First-principles data

| compound | functional | remark | 0 K thermochemical threshold energy [eV] |
|---|---|---|---|
| dipolar dissociation (DD) channel e⁻ + AlF(OH) → [OH]⁻ + [AlF]⁺ + e⁻ (gas phase) | B2GP-PLYP-D3(BJ)//ωB97X-D3(BJ) | not checked against measurements | 11.16 |
| gas-phase dissociative ionization e⁻ + SnMe3(SiH3) → SnMe3⁺ + SiH3 + 2 e⁻ | r²SCAN-D4//ωB97X-D3(BJ) | not checked against measurements | 9.06 |
| dissociative electron ionisation of an isolated VOF3 molecule into VOF2⁺, atomic fluorine and 2 outgoing electrons | r²SCAN-D4//ωB97X-D3(BJ) | not checked against measurements | 15.38 |
| gas-phase dissociative ionization e⁻ + BMe3(AsH3) → BMe3⁺ + AsH3 + 2 e⁻ | r²SCAN-D4//ωB97X-D3(BJ) | not checked against measurements | 9.51 |
| dissociative attachment process e + InCl2 → Cl⁻ + InCl in the gas phase | CCSD(T)//ωB97X-D3(BJ) | not checked against measurements | -1.76 |
| gas-phase dissociative electron attachment e⁻ + Hf(CF3)(OMe)3 → Hf(OMe)3⁻ + CF3 | B2GP-PLYP-D3(BJ)//ωB97X-D3(BJ) | not checked against measurements | 3.15 |
| dissociative attachment process e + AlBr2I → I⁻ + AlBr2 in the gas phase | r²SCAN-D4//ωB97X-D3(BJ) | not checked against measurements | 0.30 |
| the gas-phase dissociative electron attachment e⁻ + SiMe3(OtBu) → SiMe3 + OtBu⁻ | ωB97M-V//ωB97X-D3(BJ) | not checked against measurements | 3.35 |
| gas-phase dissociative electron attachment e⁻ + Hf(NMe2)3(OEt) → Hf(NMe2)2(OEt) + NMe2⁻ | PBE0-D3(BJ)//ωB97X-D3(BJ) | not checked against measurements | 3.51 |
| dissociative attachment process e + PtI3 → I⁻ + PtI2 in the gas phase | ωB97M-V//ωB97X-D3(BJ) | not checked against measurements | -1.75 |
| the gas-phase dissociative ionization e⁻ + MoOCl(NEt2) → MoCl(NEt2)⁺ (rearranged) + O + 2 e⁻ | r²SCAN-D4//ωB97X-D3(BJ) | not checked against measurements; a ground state's spin is unsure | 13.14 |
| dissociative electron ionisation of an isolated CF3Cl molecule into CF2Cl⁺, atomic fluorine and 2 outgoing electrons | r²SCAN-D4//ωB97X-D3(BJ) | - | 13.65 |